compound & method & remark & thermochemical onset at 0 K [eV] \\
\hline
gas-phase DI process e⁻ + ReO$_3$(OH) → 2e⁻ + ReO$_3$⁺ + OH & B2GP-PLYP-D3(BJ)//ωB97X-D3(BJ) & not checked against measurements & 14.91 \\
the gas-phase dissociative ionization e⁻ + FeCl2(CO)3 → FeCl2(CO)2 + CO⁺ + 2 e⁻ & PBE0-D3(BJ)//ωB97X-D3(BJ) & not checked against measurements; a ground state's spin is unsure & 14.15 \\
H⁻ formation via the gas-phase ion-pair process TaH + e → H⁻ + Ta⁺ + e & r2SCAN-D4//ωB97X-D3(BJ) & not checked against measurements; includes a large, rough spin-orbit shift; a ground state's spin is unsure; an atom's spin-orbit lowering may be too small & 9.19 \\
gas-phase dissociative ionization e⁻ + B(vinyl)2 → B(vinyl)⁺ + C2H3 + 2 e⁻ & r2SCAN-D4//ωB97X-D3(BJ) & not checked against measurements & 12.59 \\
the gas-phase dissociative ionization e⁻ + InMe(OEt) → In(OEt)⁺ + CH3 + 2 e⁻ & ωB97M-V//ωB97X-D3(BJ) & not checked against measurements & 8.84 \\
the gas-phase dissociative electron attachment e⁻ + Ge(tBu)Cl3 → GeCl3 + tBu⁻ & r2SCAN-D4//ωB97X-D3(BJ) & not checked against measurements & 3.00 \\
electron-induced dipolar dissociation of gaseous SiH$_2$ClBr into Cl⁻ and SiH$_2$Br⁺ & r2SCAN-D4//ωB97X-D3(BJ) & not checked against measurements & 8.93 \\
electron-induced dipolar dissociation of gaseous ZrI$_4$ into I⁻ and ZrI$_3$⁺ & ωB97M-V//ωB97X-D3(BJ) & not checked against measurements & 7.83 \\